Calculated properties

polar orthorhombic (Pca21) HfO2 with Gd on 6.25% of the cation sites and Nb on 6.25% of the cation sites, fully relaxed (zero stress), one Hf28Gd2Nb2O64 SQS realization, single ferroelectric domain, Voigt axes 1 ∥ long lattice vector and 3 ∥ P counted from fluorite by DFT-HSE06 (remark: not checked against measurements) -> piezoelectric constant e33 -1.39 C/m², piezoelectric constant e31 -2.16 C/m², piezoelectric constant e32 -1.54 C/m², piezoelectric constant e15 -0.34 C/m², piezoelectric constant e24 0.60 C/m²
gaseous GeMe3Br, name: bromotrimethylgermane by r²SCAN-D4//ωB97X-D3(BJ) (remark: not checked against measurements) -> vertical ionization energy 9.43 eV, adiabatic ionization energy 9.16 eV
gaseous SiBr3, name: tribromosilyl radical by CCSD(T)//ωB97X-D3(BJ) -> adiabatic ionization energy 7.58 eV
adsorption system of HCl on hydroxylated Y2O3(111) (bixbyite), 3.1 bridging OH nm^-2, coverage 0.52 per nm², reacted: split into Cl (on Y) and H (on O), 1 Cl-H bond opened by HSE06-D3//r²SCAN+rVV10 (remark: not checked against measurements; other products may be lower) -> reactive adsorption energy from the gas (negative if exothermic) -2.94 eV
glassy In2O3, O atom (bonded to 4 In; 2.71 Å from the defect) at an O vacancy (charge 0; the missing O was bonded to 4 In; nearest metals In at 1.6 Å, In at 1.8 Å, In at 2.4 Å, In at 2.5 Å and In at 3.7 Å) by LAK on r²SCAN geometries (remark: such values missed their lab check; a learned potential made the glass) -> quadrupole coupling C_Q of ¹⁷O 2.72 MHz
Al2O3 (R-3c), cleavage fracture on (0001) planes, corundum structure, cleaved between layers 0.48 Å apart, both surfaces Al-terminated by DFT-r2SCAN (remark: on a k-mesh that may miss the band edges) -> theoretical band gap (at a rigid opening of 0.15 Å) 7.02 eV, theoretical band gap (at a rigid opening of 0.3 Å) 6.63 eV, theoretical band gap (at a rigid opening of 0.45 Å) 6.04 eV, theoretical band gap (at a rigid opening of 0.54 Å) 5.63 eV, theoretical band gap (at a rigid opening of 0.6 Å) 5.34 eV, theoretical band gap (at a rigid opening of 0.8 Å) 4.36 eV
gas-phase reaction WO2F2 → WO2F + F by r²SCAN-D4//PBE0-D3(BJ) -> reaction enthalpy at 298 K 593.1 kJ/mol
(0001)-oriented wurtzite-phase ZnO, surface-hydroxylated to 5.6 bridging OH groups/nm², surface Zn atom (bonded to 5 O; 1.1 Å below the adsorbate-free surface's top heavy atom; one of 2 alike) beside intact adsorbed aniline, surface coverage 0.92 nm⁻² by PBEsol ΔSCF on r²SCAN+rVV10 geometries (remark: the slab has an unscreened polarization field; the slab's own field lowers the top's lines by roughly 0.2 eV against the substrate's; its calibration, in a metal, may not carry over; a bond of the surface opens) -> core-level Zn 2p3/2 binding energy (from the vacuum level of the adsorbate-free surface, calibrated to one measured line) 1024.00 eV
single gas-phase pair of neutral N and Tl atoms, sign convention: + for a positive Tl end, state: lowest found by scalar-relativistic r²SCAN -> dipole moment (1.8 Å apart) 2.47 D, dipole moment (2 Å apart) 3.10 D
amorphous SiO2 with 4.1 Si-CH3 groups/nm², O atom (in a molecule with no bond to the surface; bonded to H and C; donating an H bond to O) of intact adsorbed hexafluoroacetylacetone (enol), surface coverage 0.69 nm⁻² by PBEsol ΔSCF on r²SCAN+rVV10 geometries (remark: its lab check passed, but had no case like this; one small patch, and a learned potential made the glass; at best metastable, as a reacted form is lower) -> core-level O 1s binding energy (from the vacuum level of the adsorbate-free surface, calibrated to one measured line) 539.03 eV, core-level O 1s binding-energy shift (relative to the substrate's own line) 1.73 eV
H-adatom-decorated Nb_Mo in isolated 1L 2H-MoS2 by rev-vdW-DF2 (remark: the same atoms are lower as another defect; such values missed their lab check) -> transition level above valence band (0/-1) 1.96 eV, transition level below conduction band (0/-1) -0.24 eV, transition level relative to the vacuum level (0/-1) -4.20 eV
amorphous multicomponent oxide with In, Ga and Zn cations in a mole ratio of 3:1:2, O atom (bonded to 3 In and 1 Ga; 3.35 Å from the defect) at an O vacancy (charge +2; the missing O was bonded to 3 In and 1 Zn; nearest metals In at 2.4 Å, In at 2.4 Å, In at 2.4 Å, Zn at 2.9 Å and In at 3.2 Å) by DFT-r2SCAN (remark: such values missed their lab check; a learned potential made the glass) -> quadrupole coupling C_Q of ¹⁷O -1.59 MHz, field-gradient asymmetry η 0.64
the gas-phase reaction In(NMe2)(OiPr)2 → In(NMe2)(OiPr) + OiPr by ωB97M(2)//PBE0-D3(BJ) (remark: not checked against measurements) -> bond dissociation enthalpy at 298 K 312.5 kJ/mol
solid Sc(iPr-guan)3, molecular crystal, space group P-1, 2 formula units per primitive cell by rev-vdW-DF2 (remark: this method missed its lab check on differences between like compounds; this functional's sublimation energies depend on the pseudopotentials) -> static sublimation energy (no vibrations) 150.5 kJ/mol, sublimation enthalpy at 298 K 147.2 kJ/mol, energy to separate the crystal into unrelaxed molecules 157.5 kJ/mol, energy change of a free molecule on relaxing from its shape in the crystal -7.0 kJ/mol
amorphous Ga-Zn oxide (Ga:Zn = 2:1), H atom (neighbours Ga at 1.56 Å (which has 3 O), Ga at 1.87 Å (4 O); nearest O at 2.43 and 2.45 Å) at an O vacancy holding two H (charge 0; as two H on metals; the missing O was bonded to 3 Ga; nearest metals Ga at 1.6 Å, Ga at 2.2 Å, Ga at 3.1 Å, Zn at 3.2 Å and Ga at 3.3 Å) by DFT-r2SCAN (remark: such values missed their lab check, which had only other elements; a learned potential made the glass) -> quadrupole coupling C_Q of ²H 0.092 MHz, field-gradient asymmetry η 0.16
pseudomorphic Al0.25Ga0.75N/GaN(0001), Ga atom (bonded to 4 N at 1.95 to 1.96 Å; 3.4 Å from the defect's centre; 4.2 Å into the Al0.25Ga0.75N from the interface at the Ga face (0001) of GaN) at interstitial H (charge +1; 5.4 Å into the Al0.25Ga0.75N from the interface at the Ga face (0001) of GaN) in a stack by HSE06 ΔSCF (remark: atoms' shifts narrowly missed their lab check; one small model of the interface; the alloy is an ordered stand-in) -> core-level Ga 2p binding-energy shift (relative to the same atom without the defect) 0.36 eV
gas-phase DEA reaction InOCl + e⁻ → InO + Cl⁻ by ωB97M-V//ωB97X-D3(BJ) (remark: not checked against measurements) -> thermochemical threshold energy at 0 K -0.49 eV
(111)-oriented CoSi2 with a bare surface ending in the atomic planes Si, Co, Si, surface Si atom (bonded to 3 Co and 3 Si, and to Cl of the adsorbate; level with the adsorbate-free surface's top heavy atom; one of 2 alike) beside intact adsorbed AlCl3, surface coverage 0.91 nm⁻² by PBEsol ΔSCF on r²SCAN+rVV10 geometries (remark: its lab check passed, but had no case like this) -> core-level Si 2p3/2 binding energy (from the Fermi level, calibrated to one measured line) 99.72 eV, core-level Si 2p3/2 binding-energy shift (relative to the substrate's own line) 0.15 eV
cleavage of free HfCl4⁺ into HfCl3 and Cl with the charge retained on the Cl fragment by ωB97M-V//ωB97X-D3(BJ) (remark: not checked against measurements) -> dissociation energy at 0 K 6.80 eV
amorphous gallium zinc oxide with an atomic Ga:Zn ratio of 1:1, Zn atom (neighbours O at 1.96, 2.00, 2.01 and 2.01 Å; nearest metal Ga at 2.69 Å; 2.57 Å from the defect) at an O vacancy (charge +1; the missing O was bonded to 2 Ga and 1 Zn; nearest metals Ga at 1.7 Å, Ga at 1.9 Å, Zn at 2.6 Å, Zn at 2.8 Å and Ga at 3.3 Å) by HSE06 on r²SCAN geometries (remark: not checked against measurements; a learned potential made the glass; it may ionize in a larger cell; the isotropic part lacks core polarization; this form is never the stable one in HSE06) -> isotropic ⁶⁷Zn hyperfine coupling 40.8 MHz, principal ⁶⁷Zn hyperfine value (smallest in size) 37.0 MHz, principal ⁶⁷Zn hyperfine value (middle in size) 39.0 MHz, principal ⁶⁷Zn hyperfine value (largest in size) 46.6 MHz
Cu(111) (clean surface), hexanethiol adsorbed, surface cell area 0.88 nm², p = 10 Pa by transition-state theory on r²SCAN+rVV10 (remark: crowded by its periodic images) -> log10 of the equilibrium fractional coverage by the intact molecule, ignoring reactions (250 °C) -1.0
β-Ga2O3, selenium at the oxygen position, at the 4i position with 3 Ga nearest neighbours, average bond length 1.91 Å, under the growth conditions giving the lowest formation energy, Δμ(Se) = 0 eV, Δμ(O) = -2.31 eV vs. the elemental references by r²SCAN with HSE06 band edges (remark: not checked against measurements) -> formation energy with Fermi level at valence band top (charge +2) -1.14 eV, formation energy with Fermi level at valence band top (charge +1) 0.57 eV, formation energy with Fermi level at valence band top (charge 0) 2.12 eV, formation energy with Fermi level in mid gap 2.12 eV
AlN(0001) with every outermost Al atom capped, 75% by NH2 and 25% by NH3, reaction N-H* + HfCp(OMe)3 → N-Hf(C5H5)(OMe)2* + MeOH (HfCp(OMe)3 = (cyclopentadienyl)trimethoxohafnium), surface cell area 1.00 nm², p = 10 Pa by transition-state theory on optB88-vdW//r²SCAN+rVV10 (remark: r2SCAN+rVV10 missed its lab check on sticking probabilities; a lower path may exist; the polar slab has an unscreened field) -> Arrhenius activation energy of the reaction from the adsorbed state (250 °C) 1.25 eV, log10 of the rate constant of the reaction from the adsorbed state in s⁻¹ (250 °C) -0.9, log10 of the reverse rate constant in s⁻¹ (250 °C) 6.7, log10 of the reaction probability per collision (250 °C) -13.5
wurtzite AlN with Ca on 33.3% of the cation sites and V on 16.7% of the cation sites, stress-free, one quasi-random Al24Ca16V8N48 cell by DFT-r2SCAN -> static permittivity perpendicular to c (at fixed strain) 14.06, static permittivity along c (at fixed strain) 14.37